Crystal, Case, Method, Remark, net per-cycle Mo growth at 200 °C [atoms/nm²]
"AB-type thermal ALD of Mo on the Mo(110) substrate (A = Mo(N(CH3)2)4, B = CH3OH)", "doses: 10 Pa for 2 s then 100 Pa for 10 s, with 5 s purges", a mean-field microkinetic model on RPBE//rev-vdW-DF2 (worse than guessing on published processes), "this model missed its lab check; the model has no sink for the precursor's carbon, so any that stays limits growth; saturation is unsure, as dense layers rebuild the surface; no growth of Mo, with solid C favoured; that may be false, as this functional puts deposition too far uphill", 0.00